Relaxed structures from a DFT study of N on O's site next to Sc on Mg's site in MgO (Fm-3m)

They can include metastable forms, forms that only their symmetry keeps from distorting, and reference structures, such as a clean host or a free molecule. Many lattices were held, and may come from another functional. Learned potentials proposed many of the starting structures, and made any amorphous part.

A supercell with the defect (38 Mg, 1 N, 38 O and 1 Sc atoms), relaxed in r2SCAN:
78
Lattice="-6.3057 4.2038 -6.3057 4.2038 6.3057 -6.3057 6.3057 -4.2038 -6.3057" pbc="T T T"
O 4.179 6.306 -16.789
Mg 2.104 4.205 -14.713
O 4.205 4.206 -14.712
Mg 6.306 4.204 -14.713
O 2.102 6.302 -14.711
O -0.024 2.129 -12.611
Mg 2.138 2.1 -12.612
O 4.227 2.125 -12.611
Mg 6.294 2.102 -12.611
O 8.38 2.104 -12.611
Mg 0.004 4.217 -12.612
O 2.104 4.203 -12.612
Mg 4.209 4.205 -12.611
O 6.308 4.211 -12.611
O -0.001 6.308 -12.611
Mg 2.105 6.301 -12.611
O 4.209 6.3 -12.611
Mg 0.035 8.409 -12.611
Mg 2.137 -0.001 -10.511
O 4.228 -0.001 -10.485
Mg 6.302 0.002 -10.512
O 8.407 0.005 -10.515
O -2.098 2.101 -10.514
Mg 0.005 2.129 -10.483
O 2.102 2.126 -10.485
Mg 4.205 2.098 -10.512
O 6.305 2.1 -10.511
Mg 8.384 2.103 -10.494
Mg -2.099 4.205 -10.511
O 0.003 4.209 -10.514
Mg 2.104 4.205 -10.51
O 4.205 4.206 -10.511
Mg 6.306 4.204 -10.51
O -2.103 6.304 -10.513
Mg 0 6.305 -10.51
O 2.102 6.302 -10.512
Mg -2.1 8.381 -10.483
O 0 8.383 -10.485
O 4.208 -2.103 -8.404
Mg 6.311 -2.074 -8.434
Mg 0.001 0 -8.396
O 2.102 0 -8.408
Mg 4.206 0.002 -8.406
O 6.309 0.005 -8.404
Mg -2.102 2.101 -8.406
O 0.002 2.1 -8.406
Mg 2.101 2.102 -8.407
O 4.203 2.1 -8.404
Mg 6.306 2.101 -8.408
Mg -4.169 4.203 -8.406
O -2.077 4.202 -8.432
Mg -0.003 4.206 -8.405
O 2.101 4.208 -8.402
Mg 4.206 4.177 -8.434
O 6.305 4.18 -8.432
O -4.203 6.33 -8.432
Mg -2.101 6.302 -8.405
O -0.001 6.304 -8.406
Mg 2.078 6.307 -8.423
O 4.179 6.306 -8.434
Mg 4.182 -2.085 -6.306
Mg 2.1 0.003 -6.306
O 4.202 0.005 -6.306
O -2.078 2.076 -6.306
Mg -0.005 2.1 -6.306
O 2.097 2.098 -6.306
Mg 4.202 2.093 -6.306
Sc -6.217 4.204 -6.306
N -4.219 4.204 -6.306
Mg -2.122 4.201 -6.306
O -0.006 4.201 -6.306
Mg 2.075 4.189 -6.306
O 4.177 4.178 -6.306
Mg 0.001 0 -4.216
O 2.102 0 -4.204
Mg -2.102 2.101 -4.206
O 0.001 2.101 -4.206
Mg 2.102 2.102 -4.205

A supercell with the defect (38 Mg, 1 N, 38 O and 1 Sc atoms), relaxed in HSE06:
78
Lattice="-6.3057 4.2038 -6.3057 4.2038 6.3057 -6.3057 6.3057 -4.2038 -6.3057" pbc="T T T"
O 4.177 6.306 -16.795
Mg 2.104 4.205 -14.713
O 4.205 4.206 -14.712
Mg 6.306 4.204 -14.713
O 2.103 6.302 -14.711
O -0.025 2.124 -12.611
Mg 2.138 2.097 -12.612
O 4.228 2.126 -12.611
Mg 6.295 2.102 -12.611
O 8.387 2.104 -12.611
Mg 0.004 4.216 -12.611
O 2.103 4.202 -12.611
Mg 4.209 4.205 -12.611
O 6.309 4.211 -12.612
O -0.001 6.308 -12.611
Mg 2.106 6.301 -12.611
O 4.209 6.3 -12.612
Mg 0.036 8.412 -12.612
Mg 2.138 -0.001 -10.514
O 4.229 -0.001 -10.485
Mg 6.302 0.002 -10.513
O 8.407 0.004 -10.515
O -2.098 2.101 -10.513
Mg 0.005 2.13 -10.482
O 2.103 2.127 -10.484
Mg 4.205 2.098 -10.513
O 6.306 2.1 -10.511
Mg 8.383 2.103 -10.492
Mg -2.1 4.206 -10.511
O 0.003 4.209 -10.514
Mg 2.104 4.205 -10.51
O 4.205 4.206 -10.511
Mg 6.306 4.204 -10.51
O -2.103 6.304 -10.514
Mg 0 6.305 -10.51
O 2.103 6.302 -10.512
Mg -2.099 8.381 -10.483
O 0 8.383 -10.485
O 4.208 -2.103 -8.404
Mg 6.311 -2.074 -8.435
Mg 0.001 0 -8.397
O 2.102 0 -8.409
Mg 4.206 0.002 -8.406
O 6.309 0.005 -8.403
Mg -2.102 2.101 -8.406
O 0.002 2.1 -8.406
Mg 2.102 2.101 -8.407
O 4.203 2.1 -8.404
Mg 6.306 2.102 -8.407
Mg -4.168 4.203 -8.403
O -2.076 4.202 -8.433
Mg -0.003 4.206 -8.405
O 2.101 4.208 -8.402
Mg 4.206 4.177 -8.435
O 6.305 4.179 -8.432
O -4.203 6.331 -8.433
Mg -2.101 6.302 -8.405
O 0 6.304 -8.406
Mg 2.078 6.307 -8.425
O 4.177 6.306 -8.428
Mg 4.182 -2.083 -6.306
Mg 2.1 0.003 -6.306
O 4.202 0.005 -6.306
O -2.077 2.075 -6.306
Mg -0.005 2.099 -6.306
O 2.097 2.098 -6.306
Mg 4.203 2.094 -6.306
Sc -6.221 4.204 -6.306
N -4.222 4.204 -6.306
Mg -2.125 4.201 -6.306
O -0.006 4.201 -6.306
Mg 2.074 4.188 -6.306
O 4.176 4.183 -6.306
Mg 0.001 0 -4.214
O 2.102 0 -4.203
Mg -2.102 2.101 -4.206
O 0.002 2.1 -4.206
Mg 2.102 2.101 -4.205

A supercell with the defect (38 Mg, 1 N, 38 O and 1 Sc atoms), relaxed in PBEsol:
78
Lattice="-6.3057 4.2038 -6.3057 4.2038 6.3057 -6.3057 6.3057 -4.2038 -6.3057" pbc="T T T"
O 4.179 6.306 -16.795
Mg 2.104 4.205 -14.714
O 4.205 4.206 -14.712
Mg 6.306 4.204 -14.713
O 2.103 6.302 -14.712
O -0.024 2.124 -12.611
Mg 2.135 2.098 -12.611
O 4.227 2.124 -12.611
Mg 6.294 2.102 -12.611
O 8.385 2.104 -12.611
Mg 0.004 4.216 -12.611
O 2.103 4.202 -12.611
Mg 4.208 4.205 -12.611
O 6.308 4.211 -12.612
O -0.001 6.309 -12.611
Mg 2.105 6.302 -12.611
O 4.209 6.3 -12.611
Mg 0.032 8.411 -12.612
Mg 2.135 -0.001 -10.513
O 4.228 -0.001 -10.486
Mg 6.303 0.002 -10.512
O 8.408 0.005 -10.516
O -2.097 2.101 -10.514
Mg 0.005 2.127 -10.485
O 2.102 2.125 -10.486
Mg 4.204 2.098 -10.512
O 6.305 2.1 -10.511
Mg 8.385 2.103 -10.496
Mg -2.1 4.205 -10.511
O 0.003 4.208 -10.514
Mg 2.104 4.205 -10.509
O 4.205 4.206 -10.511
Mg 6.306 4.204 -10.51
O -2.103 6.304 -10.514
Mg 0 6.305 -10.51
O 2.103 6.302 -10.511
Mg -2.099 8.383 -10.485
O -0.001 8.384 -10.486
O 4.208 -2.103 -8.404
Mg 6.311 -2.077 -8.432
Mg 0.001 0 -8.397
O 2.102 0 -8.409
Mg 4.206 0.001 -8.406
O 6.309 0.004 -8.403
Mg -2.102 2.101 -8.406
O 0.002 2.1 -8.406
Mg 2.102 2.102 -8.406
O 4.203 2.1 -8.403
Mg 6.306 2.101 -8.408
Mg -4.171 4.203 -8.404
O -2.077 4.202 -8.432
Mg -0.003 4.206 -8.405
O 2.102 4.209 -8.402
Mg 4.206 4.18 -8.432
O 6.305 4.18 -8.431
O -4.203 6.329 -8.432
Mg -2.101 6.301 -8.405
O -0.001 6.304 -8.406
Mg 2.08 6.307 -8.422
O 4.179 6.306 -8.428
Mg 4.184 -2.087 -6.306
Mg 2.1 0.002 -6.306
O 4.202 0.004 -6.306
O -2.078 2.076 -6.306
Mg -0.004 2.1 -6.306
O 2.098 2.099 -6.306
Mg 4.203 2.093 -6.306
Sc -6.218 4.204 -6.306
N -4.223 4.204 -6.306
Mg -2.123 4.201 -6.306
O -0.006 4.201 -6.306
Mg 2.077 4.191 -6.306
O 4.177 4.184 -6.306
Mg 0.001 0 -4.215
O 2.102 0 -4.203
Mg -2.102 2.101 -4.206
O 0.002 2.1 -4.206
Mg 2.102 2.102 -4.205

A supercell with the defect (38 Mg, 1 N, 38 O and 1 Sc atoms), relaxed in RPBE:
78
Lattice="-6.3057 4.2038 -6.3057 4.2038 6.3057 -6.3057 6.3057 -4.2038 -6.3057" pbc="T T T"
O 4.179 6.306 -16.79
Mg 2.104 4.205 -14.713
O 4.204 4.206 -14.711
Mg 6.306 4.204 -14.712
O 2.102 6.303 -14.711
O -0.023 2.129 -12.611
Mg 2.135 2.097 -12.612
O 4.226 2.123 -12.611
Mg 6.293 2.102 -12.611
O 8.382 2.104 -12.612
Mg 0.004 4.218 -12.611
O 2.103 4.202 -12.611
Mg 4.208 4.205 -12.612
O 6.308 4.211 -12.612
O -0.001 6.309 -12.611
Mg 2.105 6.302 -12.611
O 4.209 6.301 -12.611
Mg 0.033 8.412 -12.612
Mg 2.135 -0.001 -10.513
O 4.228 -0.002 -10.486
Mg 6.304 0.002 -10.512
O 8.408 0.005 -10.516
O -2.097 2.1 -10.514
Mg 0.005 2.127 -10.485
O 2.102 2.124 -10.487
Mg 4.204 2.097 -10.513
O 6.304 2.101 -10.511
Mg 8.385 2.103 -10.495
Mg -2.1 4.205 -10.511
O 0.003 4.209 -10.514
Mg 2.104 4.205 -10.51
O 4.205 4.206 -10.512
Mg 6.306 4.204 -10.511
O -2.103 6.303 -10.513
Mg 0 6.305 -10.51
O 2.103 6.303 -10.512
Mg -2.099 8.383 -10.485
O -0.001 8.386 -10.487
O 4.209 -2.104 -8.404
Mg 6.311 -2.076 -8.433
Mg 0.001 0 -8.395
O 2.102 0 -8.409
Mg 4.206 0.001 -8.406
O 6.309 0.005 -8.403
Mg -2.103 2.102 -8.405
O 0.002 2.1 -8.405
Mg 2.102 2.101 -8.406
O 4.203 2.1 -8.404
Mg 6.305 2.101 -8.408
Mg -4.171 4.203 -8.404
O -2.078 4.202 -8.431
Mg -0.002 4.206 -8.405
O 2.102 4.209 -8.402
Mg 4.207 4.18 -8.432
O 6.304 4.182 -8.43
O -4.204 6.328 -8.43
Mg -2.102 6.301 -8.405
O -0.001 6.304 -8.406
Mg 2.079 6.307 -8.422
O 4.18 6.306 -8.434
Mg 4.183 -2.087 -6.306
Mg 2.1 0.002 -6.306
O 4.202 0.004 -6.306
O -2.079 2.077 -6.306
Mg -0.004 2.1 -6.306
O 2.098 2.098 -6.306
Mg 4.203 2.092 -6.306
Sc -6.216 4.204 -6.306
N -4.218 4.203 -6.306
Mg -2.123 4.201 -6.306
O -0.006 4.201 -6.306
Mg 2.077 4.191 -6.306
O 4.178 4.178 -6.306
Mg 0.001 0 -4.217
O 2.102 0 -4.203
Mg -2.103 2.102 -4.207
O 0.002 2.1 -4.206
Mg 2.102 2.101 -4.206
